Relaxed structures from a DFT study of As at the Σ3 (111)[1-10] symmetric tilt grain boundary in fcc Cu

They can include metastable forms and reference structures, such as a clean host or a free molecule. Learned potentials proposed many of the starting structures, and made any amorphous part.

A periodic cell (1 As and 143 Cu atoms), relaxed in r2SCAN with the first 12 atoms held:
144
Lattice="7.5851 -4.3793 0 7.5851 4.3793 0 0 0 24.7719" pbc="T T T"
Cu 5.057 -2.19 0
Cu 7.585 -2.19 0
Cu 10.113 -2.19 0
Cu 1.264 0 0
Cu 3.793 0 0
Cu 6.321 0 0
Cu 8.849 0 0
Cu 11.378 0 0
Cu 13.906 0 0
Cu 5.057 2.19 0
Cu 7.585 2.19 0
Cu 10.113 2.19 0
Cu 6.314 -2.916 2.063
Cu 8.844 -2.916 2.063
Cu 2.523 -0.727 2.063
Cu 5.05 -0.726 2.065
Cu 7.58 -0.726 2.065
Cu 10.108 -0.727 2.065
Cu 12.636 -0.727 2.065
Cu 3.788 1.464 2.064
Cu 6.316 1.463 2.065
Cu 8.844 1.462 2.064
Cu 11.371 1.463 2.065
Cu 7.579 3.652 2.063
Cu 7.573 -3.642 4.12
Cu 3.781 -1.453 4.124
Cu 6.309 -1.453 4.123
Cu 8.838 -1.453 4.124
Cu 11.367 -1.454 4.125
Cu 2.517 0.737 4.121
Cu 5.046 0.737 4.125
Cu 7.575 0.736 4.125
Cu 10.102 0.735 4.125
Cu 12.63 0.737 4.123
Cu 6.31 2.926 4.124
Cu 8.838 2.926 4.121
Cu 5.039 -2.179 6.186
Cu 7.568 -2.181 6.183
Cu 10.097 -2.181 6.184
Cu 1.247 0.01 6.178
Cu 3.775 0.01 6.183
Cu 6.305 0.009 6.183
Cu 8.833 0.009 6.186
Cu 11.361 0.009 6.183
Cu 13.89 0.01 6.183
Cu 5.041 2.2 6.186
Cu 7.569 2.2 6.183
Cu 10.096 2.2 6.183
Cu 6.297 -2.905 8.245
Cu 8.827 -2.906 8.243
Cu 2.506 -0.717 8.241
Cu 5.036 -0.716 8.244
Cu 7.561 -0.718 8.244
Cu 10.094 -0.719 8.244
Cu 12.62 -0.715 8.244
Cu 3.775 1.475 8.244
Cu 6.302 1.472 8.244
Cu 8.828 1.468 8.244
Cu 11.355 1.471 8.244
Cu 7.563 3.662 8.243
Cu 7.541 -3.624 10.289
Cu 3.778 -1.451 10.301
Cu 6.294 -1.443 10.308
Cu 8.822 -1.429 10.302
Cu 11.352 -1.442 10.309
Cu 5.034 0.743 10.308
Cu 7.557 0.744 10.309
Cu 10.091 0.743 10.308
Cu 12.613 0.745 10.308
Cu 2.519 0.755 10.287
Cu 6.281 2.928 10.302
Cu 8.823 2.915 10.287
Cu 5.029 -2.174 12.386
Cu 7.539 -2.143 12.386
Cu 10.098 -2.145 12.387
As 1.235 0.017 12.385
Cu 3.796 0.014 12.387
Cu 6.291 0.017 12.387
Cu 8.82 0.02 12.386
Cu 11.349 0.017 12.387
Cu 13.843 0.017 12.386
Cu 5.025 2.205 12.386
Cu 7.538 2.181 12.387
Cu 10.103 2.179 12.387
Cu 7.543 -3.625 14.484
Cu 3.78 -1.452 14.47
Cu 6.294 -1.442 14.465
Cu 8.823 -1.432 14.471
Cu 11.353 -1.442 14.464
Cu 5.034 0.744 14.464
Cu 7.558 0.743 14.464
Cu 10.09 0.743 14.464
Cu 12.613 0.745 14.465
Cu 2.521 0.754 14.485
Cu 6.283 2.929 14.471
Cu 8.825 2.914 14.485
Cu 6.298 -2.906 16.527
Cu 8.829 -2.907 16.53
Cu 2.508 -0.718 16.529
Cu 5.036 -0.715 16.528
Cu 7.561 -0.718 16.529
Cu 10.093 -0.719 16.528
Cu 12.62 -0.715 16.529
Cu 3.775 1.476 16.528
Cu 6.302 1.472 16.528
Cu 8.827 1.467 16.528
Cu 11.355 1.471 16.528
Cu 7.565 3.661 16.53
Cu 5.039 -2.179 18.585
Cu 7.569 -2.181 18.59
Cu 10.097 -2.18 18.589
Cu 1.249 0.009 18.595
Cu 3.775 0.011 18.589
Cu 6.304 0.011 18.589
Cu 8.832 0.009 18.586
Cu 11.36 0.01 18.589
Cu 13.891 0.01 18.59
Cu 5.04 2.201 18.586
Cu 7.569 2.199 18.589
Cu 10.095 2.199 18.589
Cu 3.78 -1.453 20.648
Cu 6.309 -1.453 20.648
Cu 8.838 -1.452 20.648
Cu 11.366 -1.453 20.648
Cu 5.045 0.739 20.648
Cu 7.573 0.737 20.648
Cu 10.1 0.736 20.648
Cu 12.63 0.737 20.648
Cu 6.309 2.926 20.648
Cu 7.574 -3.643 20.651
Cu 2.517 0.738 20.652
Cu 8.837 2.926 20.652
Cu 6.314 -2.915 22.708
Cu 8.843 -2.915 22.708
Cu 2.522 -0.726 22.708
Cu 5.05 -0.725 22.707
Cu 7.579 -0.726 22.707
Cu 10.107 -0.727 22.707
Cu 12.636 -0.727 22.707
Cu 3.787 1.465 22.709
Cu 6.315 1.464 22.707
Cu 8.842 1.462 22.709
Cu 11.37 1.463 22.707
Cu 7.578 3.653 22.708

A periodic cell (1 As and 143 Cu atoms), relaxed in r2SCAN with the first 12 atoms held:
144
Lattice="7.5851 -4.3793 0 7.5851 4.3793 0 0 0 24.7719" pbc="T T T"
Cu 5.057 -2.19 0
Cu 7.585 -2.19 0
Cu 10.113 -2.19 0
Cu 1.264 0 0
Cu 3.793 0 0
Cu 6.321 0 0
Cu 8.849 0 0
Cu 11.378 0 0
Cu 13.906 0 0
Cu 5.057 2.19 0
Cu 7.585 2.19 0
Cu 10.113 2.19 0
Cu 6.315 -2.916 2.065
Cu 8.843 -2.916 2.062
Cu 2.523 -0.727 2.063
Cu 5.051 -0.726 2.064
Cu 7.579 -0.726 2.065
Cu 10.108 -0.727 2.064
Cu 12.638 -0.727 2.066
Cu 3.788 1.463 2.062
Cu 6.316 1.464 2.066
Cu 8.845 1.462 2.066
Cu 11.372 1.462 2.066
Cu 7.58 3.652 2.064
Cu 7.572 -3.641 4.122
Cu 3.779 -1.452 4.123
Cu 6.307 -1.452 4.125
Cu 8.836 -1.452 4.122
Cu 11.366 -1.453 4.123
Cu 2.515 0.738 4.117
Cu 5.044 0.738 4.123
Cu 7.573 0.737 4.123
Cu 10.101 0.735 4.126
Cu 12.63 0.737 4.123
Cu 6.311 2.928 4.126
Cu 8.838 2.927 4.123
Cu 5.037 -2.18 6.185
Cu 7.562 -2.176 6.185
Cu 10.094 -2.178 6.18
Cu 1.244 0.011 6.18
Cu 3.773 0.012 6.178
Cu 6.303 0.013 6.185
Cu 8.827 0.011 6.185
Cu 11.361 0.01 6.186
Cu 13.886 0.014 6.185
Cu 5.042 2.203 6.183
Cu 7.569 2.199 6.186
Cu 10.095 2.196 6.183
Cu 8.809 -2.896 8.225
Cu 2.506 -0.736 8.224
Cu 5.045 -0.723 8.238
Cu 10.09 -0.702 8.24
Cu 3.787 1.483 8.224
Cu 7.55 3.656 8.24
Cu 6.297 -2.906 8.253
Cu 7.562 -0.716 8.253
Cu 12.619 -0.715 8.252
Cu 6.301 1.471 8.252
Cu 8.826 1.472 8.252
Cu 11.358 1.471 8.252
Cu 7.527 -3.633 10.323
Cu 3.784 -1.472 10.323
Cu 6.295 -1.445 10.322
Cu 8.806 -1.418 10.323
Cu 11.367 -1.419 10.323
As 2.503 0.745 10.33
Cu 5.063 0.743 10.323
Cu 7.56 0.745 10.322
Cu 10.088 0.745 10.322
Cu 12.617 0.745 10.323
Cu 6.295 2.934 10.322
Cu 8.809 2.908 10.323
Cu 5.03 -2.174 12.398
Cu 7.546 -2.167 12.412
Cu 10.086 -2.154 12.428
Cu 1.219 0.006 12.428
Cu 3.783 0.006 12.428
Cu 6.295 0.015 12.398
Cu 8.819 0.018 12.399
Cu 11.35 0.018 12.398
Cu 13.875 0.017 12.399
Cu 5.041 2.212 12.411
Cu 7.556 2.204 12.398
Cu 10.086 2.192 12.411
Cu 7.561 -3.633 14.47
Cu 3.768 -1.45 14.469
Cu 6.293 -1.443 14.473
Cu 8.823 -1.447 14.47
Cu 11.359 -1.446 14.469
Cu 2.506 0.743 14.473
Cu 5.036 0.746 14.469
Cu 7.562 0.744 14.467
Cu 10.09 0.737 14.473
Cu 12.618 0.744 14.467
Cu 6.303 2.937 14.473
Cu 8.828 2.929 14.469
Cu 6.304 -2.909 16.528
Cu 8.834 -2.91 16.531
Cu 2.511 -0.721 16.531
Cu 5.037 -0.718 16.53
Cu 7.568 -0.72 16.528
Cu 10.097 -0.723 16.529
Cu 12.625 -0.719 16.528
Cu 3.776 1.47 16.531
Cu 6.304 1.471 16.528
Cu 8.831 1.47 16.528
Cu 11.359 1.469 16.528
Cu 7.571 3.661 16.529
Cu 5.042 -2.182 18.588
Cu 7.572 -2.182 18.59
Cu 10.1 -2.182 18.591
Cu 1.251 0.008 18.591
Cu 3.778 0.009 18.592
Cu 6.307 0.009 18.588
Cu 8.836 0.009 18.588
Cu 11.362 0.009 18.587
Cu 13.892 0.007 18.588
Cu 5.042 2.199 18.59
Cu 7.57 2.199 18.587
Cu 10.098 2.198 18.59
Cu 7.573 -3.643 20.649
Cu 3.781 -1.454 20.65
Cu 6.309 -1.453 20.649
Cu 8.838 -1.453 20.649
Cu 11.366 -1.452 20.649
Cu 5.046 0.737 20.65
Cu 7.574 0.738 20.648
Cu 10.102 0.737 20.649
Cu 12.629 0.735 20.648
Cu 6.309 2.926 20.649
Cu 8.836 2.926 20.649
Cu 2.517 0.737 20.652
Cu 6.314 -2.917 22.707
Cu 8.842 -2.915 22.708
Cu 2.522 -0.727 22.708
Cu 5.05 -0.726 22.708
Cu 7.58 -0.725 22.707
Cu 10.108 -0.726 22.708
Cu 12.636 -0.727 22.708
Cu 3.787 1.464 22.708
Cu 6.315 1.464 22.708
Cu 8.844 1.464 22.708
Cu 11.371 1.462 22.708
Cu 7.579 3.652 22.708

A slab (1 As and 143 Cu atoms), relaxed in r2SCAN with the first 12 atoms held:
144
Lattice="7.5851 -4.3793 0 7.5851 4.3793 0 0 0 35.64" pbc="T T F"
Cu 5.057 -2.19 18.85
Cu 7.586 -2.19 18.85
Cu 10.114 -2.19 18.85
Cu 1.265 0 18.85
Cu 3.793 0 18.85
Cu 6.322 0 18.85
Cu 8.85 0 18.85
Cu 11.378 0 18.85
Cu 13.907 0 18.85
Cu 5.057 2.189 18.85
Cu 7.586 2.189 18.85
Cu 10.114 2.189 18.85
As 1.261 0.002 6.238
Cu 5.054 -2.189 6.492
Cu 7.579 -2.175 6.462
Cu 10.116 -2.174 6.461
Cu 3.803 0 6.461
Cu 6.318 0.001 6.479
Cu 8.847 0.002 6.488
Cu 11.376 0.002 6.479
Cu 13.89 -0.002 6.462
Cu 5.053 2.191 6.488
Cu 7.572 2.179 6.461
Cu 10.119 2.18 6.461
Cu 7.597 -3.656 8.522
Cu 3.796 -1.462 8.533
Cu 6.329 -1.465 8.518
Cu 8.848 -1.452 8.531
Cu 11.366 -1.464 8.516
Cu 2.513 0.724 8.52
Cu 5.045 0.724 8.517
Cu 7.583 0.742 8.516
Cu 10.113 0.743 8.517
Cu 12.65 0.725 8.518
Cu 6.314 2.916 8.531
Cu 8.847 2.935 8.52
Cu 6.328 -2.924 10.573
Cu 8.849 -2.919 10.593
Cu 2.529 -0.731 10.594
Cu 5.061 -0.731 10.579
Cu 7.585 -0.726 10.578
Cu 10.114 -0.728 10.578
Cu 12.639 -0.732 10.578
Cu 3.787 1.456 10.573
Cu 6.319 1.458 10.578
Cu 8.85 1.466 10.573
Cu 11.38 1.456 10.579
Cu 7.584 3.649 10.593
Cu 5.054 -2.188 12.64
Cu 7.58 -2.186 12.65
Cu 10.111 -2.186 12.649
Cu 3.79 0.003 12.65
Cu 6.316 0.002 12.644
Cu 8.845 0.004 12.64
Cu 11.373 0.002 12.644
Cu 13.9 0.002 12.65
Cu 5.051 2.191 12.64
Cu 7.581 2.19 12.649
Cu 10.11 2.191 12.65
Cu 1.26 0.002 12.659
Cu 7.581 -3.647 14.717
Cu 3.792 -1.459 14.714
Cu 6.317 -1.457 14.713
Cu 8.847 -1.457 14.714
Cu 11.378 -1.458 14.713
Cu 2.528 0.732 14.718
Cu 5.057 0.733 14.713
Cu 7.583 0.729 14.713
Cu 10.111 0.728 14.713
Cu 12.637 0.732 14.713
Cu 6.318 2.92 14.714
Cu 8.847 2.918 14.718
Cu 6.316 -2.917 16.778
Cu 8.847 -2.917 16.778
Cu 2.526 -0.729 16.778
Cu 5.054 -0.727 16.779
Cu 7.582 -0.729 16.779
Cu 10.112 -0.729 16.779
Cu 12.64 -0.728 16.779
Cu 3.792 1.463 16.779
Cu 6.32 1.461 16.779
Cu 8.847 1.459 16.779
Cu 11.374 1.461 16.779
Cu 7.582 3.65 16.778
Cu 6.322 -2.92 20.92
Cu 8.851 -2.92 20.919
Cu 2.53 -0.731 20.919
Cu 5.058 -0.73 20.92
Cu 7.587 -0.731 20.92
Cu 10.115 -0.731 20.921
Cu 12.644 -0.731 20.92
Cu 3.794 1.459 20.921
Cu 6.322 1.459 20.921
Cu 8.85 1.458 20.921
Cu 11.379 1.459 20.92
Cu 7.587 3.648 20.919
Cu 7.587 -3.651 22.985
Cu 3.793 -1.46 22.986
Cu 6.322 -1.461 22.986
Cu 8.851 -1.461 22.986
Cu 11.379 -1.461 22.986
Cu 2.53 0.729 22.985
Cu 5.058 0.729 22.986
Cu 7.587 0.729 22.986
Cu 10.115 0.729 22.986
Cu 12.643 0.729 22.986
Cu 6.323 2.919 22.985
Cu 8.851 2.919 22.985
Cu 5.057 -2.19 25.051
Cu 7.585 -2.19 25.051
Cu 10.114 -2.19 25.051
Cu 1.264 -0.001 25.051
Cu 3.793 0 25.051
Cu 6.321 0 25.052
Cu 8.849 -0.001 25.051
Cu 11.378 -0.001 25.052
Cu 13.906 0 25.051
Cu 5.057 2.189 25.051
Cu 7.585 2.189 25.051
Cu 10.114 2.189 25.051
Cu 6.319 -2.919 27.111
Cu 8.848 -2.919 27.111
Cu 2.527 -0.729 27.111
Cu 5.055 -0.729 27.111
Cu 7.583 -0.73 27.111
Cu 10.111 -0.729 27.111
Cu 12.64 -0.729 27.111
Cu 3.791 1.461 27.111
Cu 6.319 1.461 27.111
Cu 8.847 1.46 27.111
Cu 11.376 1.461 27.111
Cu 7.583 3.65 27.111
Cu 7.585 -3.65 29.153
Cu 3.793 -1.461 29.154
Cu 6.321 -1.46 29.153
Cu 8.85 -1.46 29.153
Cu 11.378 -1.46 29.152
Cu 2.529 0.729 29.153
Cu 5.057 0.729 29.153
Cu 7.585 0.729 29.152
Cu 10.114 0.729 29.153
Cu 12.642 0.729 29.153
Cu 6.321 2.919 29.153
Cu 8.85 2.919 29.153

A slab (1 As and 144 Cu atoms), relaxed in r2SCAN with the first 12 atoms held:
145
Lattice="7.5851 -4.3793 0 7.5851 4.3793 0 0 0 35.64" pbc="T T F"
Cu 5.057 -2.19 18.85
Cu 7.586 -2.19 18.85
Cu 10.114 -2.19 18.85
Cu 1.265 0 18.85
Cu 3.793 0 18.85
Cu 6.322 0 18.85
Cu 8.85 0 18.85
Cu 11.378 0 18.85
Cu 13.907 0 18.85
Cu 5.057 2.189 18.85
Cu 7.586 2.189 18.85
Cu 10.114 2.189 18.85
Cu 5.054 -2.187 6.481
Cu 7.583 -2.188 6.48
Cu 10.111 -2.188 6.481
Cu 1.262 0.002 6.481
Cu 3.79 0.002 6.481
Cu 6.318 0.002 6.481
Cu 8.847 0.002 6.482
Cu 11.375 0.002 6.482
Cu 13.904 0.002 6.482
Cu 5.054 2.192 6.481
Cu 7.582 2.192 6.482
Cu 10.111 2.192 6.481
Cu 7.582 -3.646 8.523
Cu 3.789 -1.457 8.523
Cu 6.318 -1.457 8.523
Cu 8.846 -1.457 8.523
Cu 11.374 -1.457 8.523
Cu 2.525 0.733 8.523
Cu 5.053 0.733 8.523
Cu 7.581 0.732 8.523
Cu 10.11 0.733 8.523
Cu 12.638 0.733 8.523
Cu 6.317 2.922 8.523
Cu 8.846 2.922 8.523
Cu 6.321 -2.919 10.582
Cu 8.849 -2.919 10.583
Cu 2.528 -0.729 10.582
Cu 5.057 -0.729 10.582
Cu 7.585 -0.729 10.582
Cu 10.113 -0.729 10.582
Cu 12.641 -0.729 10.582
Cu 3.792 1.461 10.582
Cu 6.321 1.461 10.583
Cu 8.849 1.461 10.582
Cu 11.377 1.461 10.583
Cu 7.585 3.65 10.582
Cu 5.057 -2.189 12.648
Cu 7.584 -2.189 12.648
Cu 10.113 -2.189 12.648
Cu 1.264 0.001 12.648
Cu 3.792 0.001 12.647
Cu 6.321 0 12.648
Cu 8.849 0.001 12.647
Cu 11.377 0.001 12.648
Cu 13.905 0.001 12.647
Cu 5.056 2.19 12.648
Cu 7.585 2.191 12.648
Cu 10.113 2.191 12.648
Cu 7.583 -3.648 14.714
Cu 3.791 -1.458 14.714
Cu 6.319 -1.458 14.716
Cu 8.848 -1.458 14.714
Cu 11.376 -1.458 14.715
Cu 2.526 0.731 14.714
Cu 5.055 0.732 14.714
Cu 7.584 0.732 14.714
Cu 10.111 0.732 14.714
Cu 12.64 0.731 14.714
Cu 6.319 2.921 14.714
Cu 8.847 2.921 14.715
Cu 6.319 -2.918 16.779
Cu 8.847 -2.918 16.777
Cu 2.526 -0.728 16.779
Cu 5.054 -0.728 16.779
Cu 7.583 -0.728 16.779
Cu 10.111 -0.729 16.78
Cu 12.64 -0.729 16.781
Cu 3.79 1.461 16.779
Cu 6.319 1.461 16.779
Cu 8.848 1.461 16.781
Cu 11.376 1.461 16.779
Cu 7.583 3.651 16.78
Cu 6.323 -2.919 20.919
Cu 8.85 -2.92 20.925
Cu 2.528 -0.73 20.919
Cu 5.058 -0.73 20.922
Cu 7.586 -0.731 20.919
Cu 10.114 -0.732 20.919
Cu 12.643 -0.73 20.924
Cu 3.792 1.461 20.919
Cu 6.322 1.46 20.919
Cu 8.851 1.46 20.924
Cu 11.378 1.459 20.919
Cu 7.588 3.65 20.919
Cu 7.585 -3.65 22.989
Cu 3.79 -1.46 22.982
Cu 6.321 -1.459 22.989
Cu 8.85 -1.459 22.989
Cu 11.379 -1.46 22.99
Cu 2.53 0.729 22.989
Cu 5.055 0.733 22.982
Cu 7.584 0.726 22.983
Cu 10.117 0.727 22.983
Cu 12.644 0.733 22.983
Cu 6.325 2.919 22.983
Cu 8.85 2.919 22.99
Cu 5.052 -2.188 25.052
Cu 7.585 -2.189 25.053
Cu 10.115 -2.189 25.051
Cu 1.265 -0.001 25.052
Cu 3.797 -0.002 25.051
Cu 6.318 0.004 25.052
Cu 8.85 0.004 25.05
Cu 11.383 0.001 25.051
Cu 13.904 -0.002 25.051
Cu 5.063 2.192 25.052
Cu 7.587 2.185 25.051
Cu 10.115 2.183 25.051
Cu 6.32 -2.924 27.108
Cu 8.848 -2.919 27.116
Cu 2.531 -0.726 27.107
Cu 5.066 -0.735 27.123
Cu 7.588 -0.726 27.107
Cu 10.107 -0.726 27.107
Cu 12.629 -0.735 27.124
Cu 3.791 1.456 27.107
Cu 6.319 1.461 27.108
Cu 8.848 1.473 27.124
Cu 11.376 1.461 27.108
Cu 7.579 3.654 27.108
Cu 3.816 -1.475 29.148
Cu 5.081 0.718 29.148
Cu 12.616 0.717 29.148
Cu 7.583 0.759 29.148
Cu 10.114 0.759 29.148
Cu 6.296 2.905 29.148
Cu 7.52 -3.686 29.184
Cu 6.332 -1.466 29.182
Cu 11.363 -1.467 29.182
Cu 8.847 -1.383 29.182
Cu 2.591 0.693 29.182
Cu 8.848 2.935 29.181
As 8.851 -2.916 30.927

A slab (1 As and 144 Cu atoms), relaxed in r2SCAN with the first 12 atoms held:
145
Lattice="7.5851 -4.3793 0 7.5851 4.3793 0 0 0 35.64" pbc="T T F"
Cu 5.057 -2.19 18.85
Cu 7.586 -2.19 18.85
Cu 10.114 -2.19 18.85
Cu 1.265 0 18.85
Cu 3.793 0 18.85
Cu 6.322 0 18.85
Cu 8.85 0 18.85
Cu 11.378 0 18.85
Cu 13.907 0 18.85
Cu 5.057 2.189 18.85
Cu 7.586 2.189 18.85
Cu 10.114 2.189 18.85
Cu 5.055 -2.187 6.48
Cu 7.583 -2.187 6.481
Cu 10.111 -2.187 6.482
Cu 1.262 0.003 6.479
Cu 3.79 0.003 6.481
Cu 6.319 0.003 6.481
Cu 8.847 0.003 6.482
Cu 11.375 0.003 6.481
Cu 13.904 0.003 6.481
Cu 5.054 2.193 6.481
Cu 7.583 2.193 6.482
Cu 10.111 2.193 6.481
Cu 7.583 -3.646 8.522
Cu 3.79 -1.457 8.523
Cu 6.318 -1.457 8.523
Cu 8.846 -1.456 8.523
Cu 11.374 -1.456 8.523
Cu 2.525 0.733 8.522
Cu 5.053 0.733 8.523
Cu 7.582 0.734 8.523
Cu 10.11 0.734 8.523
Cu 12.639 0.733 8.523
Cu 6.317 2.923 8.523
Cu 8.846 2.923 8.522
Cu 6.322 -2.919 10.581
Cu 8.85 -2.918 10.582
Cu 2.529 -0.729 10.582
Cu 5.058 -0.728 10.582
Cu 7.585 -0.728 10.583
Cu 10.114 -0.729 10.583
Cu 12.642 -0.728 10.583
Cu 3.792 1.461 10.582
Cu 6.321 1.461 10.583
Cu 8.849 1.462 10.582
Cu 11.378 1.46 10.582
Cu 7.585 3.65 10.582
Cu 5.057 -2.189 12.646
Cu 7.585 -2.188 12.648
Cu 10.113 -2.188 12.648
Cu 1.264 0.001 12.646
Cu 3.793 0.001 12.648
Cu 6.321 0.001 12.649
Cu 8.849 0.002 12.646
Cu 11.378 0.001 12.649
Cu 13.906 0.001 12.648
Cu 5.056 2.191 12.646
Cu 7.585 2.191 12.648
Cu 10.114 2.191 12.648
Cu 7.584 -3.648 14.714
Cu 3.792 -1.458 14.715
Cu 6.319 -1.458 14.715
Cu 8.848 -1.457 14.714
Cu 11.376 -1.459 14.715
Cu 2.527 0.732 14.713
Cu 5.055 0.733 14.715
Cu 7.584 0.732 14.715
Cu 10.111 0.732 14.715
Cu 12.64 0.732 14.715
Cu 6.318 2.921 14.714
Cu 8.848 2.921 14.713
Cu 6.319 -2.918 16.78
Cu 8.847 -2.917 16.778
Cu 2.527 -0.728 16.778
Cu 5.055 -0.728 16.779
Cu 7.583 -0.728 16.78
Cu 10.112 -0.728 16.78
Cu 12.64 -0.728 16.78
Cu 3.79 1.461 16.78
Cu 6.319 1.461 16.78
Cu 8.847 1.462 16.78
Cu 11.375 1.461 16.779
Cu 7.583 3.651 16.778
Cu 6.322 -2.92 20.92
Cu 8.851 -2.92 20.919
Cu 2.529 -0.73 20.919
Cu 5.059 -0.731 20.921
Cu 7.587 -0.729 20.921
Cu 10.113 -0.73 20.922
Cu 12.643 -0.731 20.921
Cu 3.794 1.46 20.921
Cu 6.321 1.461 20.922
Cu 8.85 1.459 20.921
Cu 11.38 1.459 20.921
Cu 7.587 3.649 20.919
Cu 7.584 -3.648 22.984
Cu 3.791 -1.458 22.985
Cu 6.322 -1.458 22.987
Cu 8.85 -1.462 22.985
Cu 11.378 -1.458 22.988
Cu 2.53 0.731 22.984
Cu 5.058 0.728 22.988
Cu 7.584 0.73 22.988
Cu 10.116 0.731 22.988
Cu 12.642 0.729 22.987
Cu 6.324 2.921 22.985
Cu 8.85 2.918 22.984
Cu 5.053 -2.187 25.049
Cu 10.116 -2.189 25.05
Cu 1.266 0 25.039
Cu 8.851 -0.005 25.048
Cu 5.063 2.192 25.048
Cu 7.587 2.188 25.05
Cu 7.585 -2.189 25.05
Cu 3.795 0.001 25.051
Cu 6.323 0 25.067
Cu 11.379 0 25.067
Cu 13.906 0 25.05
Cu 10.114 2.188 25.051
Cu 6.314 -2.915 27.102
Cu 8.849 -2.928 27.109
Cu 2.519 -0.723 27.109
Cu 5.04 -0.724 27.119
Cu 7.588 -0.745 27.12
Cu 10.109 -0.744 27.12
Cu 12.657 -0.724 27.12
Cu 3.797 1.465 27.105
Cu 6.331 1.472 27.12
Cu 8.848 1.455 27.105
Cu 11.365 1.472 27.119
Cu 7.593 3.655 27.109
Cu 6.292 -1.442 29.149
Cu 5.085 0.748 29.149
Cu 10.113 0.698 29.15
Cu 12.613 0.748 29.15
Cu 7.512 -3.606 29.167
Cu 8.85 -1.478 29.187
Cu 3.777 -1.45 29.186
Cu 11.407 -1.443 29.15
Cu 7.586 0.698 29.15
Cu 2.6 0.772 29.172
Cu 8.849 2.838 29.172
Cu 6.338 2.93 29.187
As 1.258 0.004 30.906
